compound, space group, case, functional, remark, result
Hg7Cd5S10Se2, Pm, -, Stillinger-Weber (force field), -, bulk modulus B_0 63 GPa
Ta3W5C3N5, Pm, -, r2SCAN+SOC, -, density of electronic states g(E) within roughly 0.4 eV on either side of the Fermi level 0.407 states/eV per atom
VTa3S10, Pm, -, rVV10, -, formation enthalpy -0.79 eV/atom
NpSi3, P4/mmm, "neutral Si-site vacancy (site 2 of 2), in the silicon-rich limit, using a cell of 32 atoms", MS1, doubtful: it includes the strain energy of another functional's geometry, defect formation enthalpy ΔH_f 1.54 eV